Compound; Functional; Remark; ΔrH(298 K) [kJ/mol]
abstraction reaction RuOF4 + CH3 → RuOF3 + CH3F in the gas phase; CCSD(T)//ωB97X-D3(BJ); the same calculation in ωB97M-V missed its lab check on transition metals' reaction enthalpies; -168.0